DFT results

Within DFT (r2SCAN), the (10-11) surface of FePt4 (R-3m) (4.7 Å film) is found to have a mean NN distance of 2.530 Å, a height difference between the highest and lowest nuclei in the film of 3.288 Å and a shortest interatomic contact of 2.482 Å.

Within DFT (r2SCAN), the (110) surface of intermetallic V4Co5 (I4/mmm) (10.7 Å thick) is found to have a mean NN distance of 2.391 Å, a height difference between the highest and lowest nuclei in the film of 8.844 Å and a shortest interatomic contact of 2.357 Å.

Within DFT-PBEsol, the (001) surface of monoclinic CsSnCl3 (P21/c) (15.3 Å film) is found to have a mean NN distance of 2.734 Å, a height difference between the highest and lowest nuclei in the film of 14.34 Å and a shortest interatomic contact of 2.499 Å.

Within DFT-PBEsol, a (100) film of SrAu5Zn (about 11 Å thick, with Ag for the outermost Au) is found to have a mean NN distance of 2.773 Å, a thickness d from the bottommost to the topmost atom of 9.815 Å and a nearest-neighbor distance between a substituted site and the rest of the film of 2.751 Å.

An ultrathin sheet of PtS2 (platinum sulfide) (P63mc) (number of layers: 2) was studied in r2SCAN+D3(BJ), where its mean NN distance equals 2.385 Å, its thickness d from the bottommost to the topmost atom equals 7.844 Å and its mean interlayer d-spacing equals 5.361 Å.

Within DFT (r2SCAN), the (11-20) surface of NiCo2Ge2 (nickel cobalt germanide) (P-6m2) (7.7 Å thick) (remark: not the ground state) is found to have a mean NN distance of 2.346 Å, a height difference between the highest and lowest nuclei in the film of 6.152 Å and a shortest interatomic contact of 2.217 Å.

Within DFT (r2SCAN), the (101) surface of intermetallic Sr4IrAu (P4/mmm) (4.2 Å thick) is found to have a mean NN distance of 3.062 Å, a height difference between the highest and lowest nuclei in the film of 2.862 Å and a shortest interatomic contact of 2.893 Å.

Within DFT (r2SCAN), the (10-11) surface of HfNi6Si6 (hafnium nickel silicide) (P6/mmm) (7.4 Å thick) is found to have a mean NN distance of 2.336 Å, a height difference between the highest and lowest nuclei in the film of 5.902 Å and a shortest interatomic contact of 2.252 Å.